DFT results

Task: estimate the r2SCAN on r2SCAN+rVV10 geometries result for a free-standing (001) film of 6 cation layers cut from polar orthorhombic (Pca21) ZrO2 (polar axis c, 1×2 cell, with 1 × (OH⁻ added on the positive face and H⁺ added on the negative face) per 53 Å² cell) (remark: not checked against measurements; includes the effect of the field from its faces' net charge).
Answer: surface excess energy per unit area relative to the parent crystal and gaseous H₂O at 0 K, averaged over both sides 1.447 J m⁻² and formation energy relative to monoclinic P21/c bulk and gas-phase H₂O at 0 K 451.8 meV per cation

Task: estimate the r2SCAN+rVV10 result for a free-standing (001) film of 6 cation layers cut from polar orthorhombic (Pca21) Hf0.5Zr0.5O2 (polar axis c, Hf and Zr in alternate planes, with 1 HCl taken up on each face per 26 Å² cell, faces named by its polarization as cut) (remark: not checked against measurements; the film left that phase as it relaxed, and what it became depends on the search).
Answer: surface excess energy per unit area relative to the parent crystal and gaseous HCl at 0 K, averaged over both sides 0.878 J m⁻² and formation energy relative to monoclinic P21/c bulk and gas-phase HCl at 0 K 280.8 meV per cation

Q: What does one-shot HSE06 on r2SCAN+rVV10 orbitals and geometries give for a freestanding HfO₂ membrane with (001) faces and 4 cation layers, derived from the polar oIII polymorph (Pca2_1) (polar along c, both faces bare and identified by their as-cleaved polarity) (remark: not checked against measurements; the film left that phase as it relaxed, and what it became depends on the search)?
A: The surface excess energy per unit area relative to the parent crystal, averaged over both sides is 1.437 J m⁻² and the energy above the bulk monoclinic (P21/c) polymorph is 659.3 meV per cation.

Q: What does r2SCAN+rVV10 give for an isolated GaN(101̄0) slab of 2 cation planes built from the P6_3mc wurtzite phase (unpassivated) (remark: not checked against measurements; the film left that phase as it relaxed, and what it became depends on the search)?
A: The surface excess energy per unit area relative to the parent crystal, averaged over both sides is 1.863 J m⁻², the energy difference ΔE relative to the bulk P63mc wurtzite polymorph is 960.5 meV per cation and the absolute difference in E_vac between the top and bottom surfaces is 0.00 eV.